First-principles data

Q: What does r²SCAN give for rhombohedral ordered PbGe0.4Si0.6 (space group R3m, rhombohedral) (fixed Sn5Ge2Si3 cell) (remark: doubtful)?
A: The density of states within about 0.2 eV of the Fermi level is 0.280 states/eV per atom.

Q: What does r²SCAN give for tetragonal Al3AgZr4 (space group I4/mmm, tetragonal)?
A: The phonon-limited resistivity at 300 K is 47.2 μΩ cm.

Q: What does MS-PBEl give for Ca4BiSeSI (space group I-4m2)?
A: The volume is 30.7 Å³/atom.

Q: What does HSE give for Ti2GaAl (space group Fm-3m)?
A: The calculated band gap is 0.00 eV.

Task: estimate the HSE result for orthorhombic In3SbTe2 (IST) (space group Immm, orthorhombic) (pressure: 2 GPa).
Answer: density of states within about 0.2 eV of the Fermi level 0.245 states/eV per atom

Task: estimate the MACE-MPA-0 (machine-learned potential) result for orthorhombic Ni5Fe (space group Cmmm, orthorhombic).
Answer: volume 11.1 Å³/atom

Task: estimate the MACE-MPA-0 (machine-learned potential) result for orthorhombic InTiHf3 (space group Imm2, orthorhombic) (uniaxially strained by +3% along [100]) (remark: without LO-TO splitting).
Answer: top optical phonon 167 cm-1

Task: estimate the r²SCAN result for tetragonal Be4ZnSSe4 (space group I-4m2, tetragonal).
Answer: hole mass (harmonic mean over directions) 0.446 m_e

Q: What does DFT-LDA give for tetragonal NbTaTi2C4 (space group P4mm, tetragonal)?
A: The energy of formation is -0.83 eV/atom.

Q: What does MS-B86bl give for cubic In4TeN3 (space group Pm-3m, cubic)?
A: The density of states within about 0.4 eV of the Fermi level is 0.138 states/eV per atom.

Task: estimate the MACE-MPA-0 (machine-learned potential) result for monoclinic Au5Ta (space group C2/m, monoclinic) (remark: doubtful: it relaxed to a cell whose proportions differ from the given one's by over 8%).
Answer: shear modulus (Hill average) 26.91 GPa, Young's modulus (Hill average) 76.16 GPa, Poisson's ratio (Hill average) 0.415, longitudinal speed of sound in a polycrystal 3.203 km/s, transverse speed of sound in a polycrystal 1.220 km/s and elastic Debye temperature 157.7 K

Q: What does DFT-LDA give for orthorhombic ordered SnSe0.5Te0.5 (space group Pmmn, orthorhombic) (fixed Pb2SeTe cell)?
A: The density of states within about 0.2 eV of the Fermi level is 0.110 states/eV per atom.

Q: What does mTASK give for cubic AlIrRuTi (space group F-43m, cubic)?
A: The calculated band gap is 0.54 eV.

Q: What does MACE-MPA-0 (machine-learned potential) give for monoclinic Ir10ReMn (space group C2/m, monoclinic)?
A: The shear modulus (Hill average) is 214.5 GPa, the Young's modulus (Hill average) is 537.5 GPa, the highest zone-centre vibration of the computed cell is 190.8 cm⁻¹, the energy of mixing from MnIr5 and ReIr5 in the Cmmm structure is -7.815 meV/atom, the Poisson's ratio (Hill average) is 0.253 and the longitudinal speed of sound in a polycrystal is 5.576 km/s.

Q: What does GGA-PBEsol give for tetragonal NaAg2AsSe4 (space group I-4, tetragonal) (remark: without LO-TO splitting)?
A: The top optical phonon is 260 cm-1.

Q: What does MACE-MPA-0 (machine-learned potential) give for trigonal In2Zr4BN (space group P-3m1, trigonal)?
A: The shear modulus (Hill average) is 54.32 GPa, the Young's modulus (Hill average) is 140.7 GPa, the elastic constant C11 is 181.5 GPa, the elastic constant C12 is 80.82 GPa, the elastic constant C13 is 78.85 GPa and the elastic constant C33 is 188.1 GPa.